Sn3GeTe3SSe4, isolated sheet by DFT (PBEsol) (remark: doubtful: the cell and its end members may not have kept one structure) → ΔE_mix vs. isostructural 2D Sn3GeS4Se4 and 2D Sn3GeTe4Se4 3.157 meV per atom